Crystal, Space group, Case, Functional, Remark, Energy of formation [eV]
MoSeTe, "P6̄m2, hexagonal", "neutral Teᵢ center, 24-atom cell, from the pure elements", PBE+D3(BJ), -, 3.80
InGa₂AsSb₂, "P3m1, trigonal", "neutral As_In center, 24-atom cell, from the pure elements", DFT-PBEsol, -, 1.05
fcc titanium, -, "neutral Tiᵢ center, 27-atom cell, from the pure elements", GFN1-xTB (tight binding), -, 5.63
EuIn₂As₂ (europium indium arsenide), "P6₃/mmc, hexagonal", "neutral Inᵢ center, 30-atom cell, from the pure elements", DFT (r2SCAN), doubtful: it includes the strain energy of another functional's geometry, 2.20
ordered Sn₀.₁Ge₀.₇Si₀.₂, "Cm, monoclinic", "neutral Ge_Sn center, 40-atom cell, from the pure elements", DFT-PBEsol, -, -0.34
ordered Al₀.₅In₀.₅N, "R3̄m, rhombohedral", "neutral Al_In center, 28-atom cell, from the pure elements", PET-OMat-S (machine-learned potential), -, -2.64
ordered Ga₀.₂Al₀.₈Sb, "Cm, monoclinic", "neutral V_Sb center (next to 3 Al and 1 Ga), 50-atom cell, from the pure elements", DFT-PBE, doubtful: it includes the strain energy of another functional's geometry, 3.06
intermetallic NaBi, "P4/mmm, tetragonal", "neutral V_Bi center, 32-atom cell, Bi-rich", DFT-PBE, -, 0.75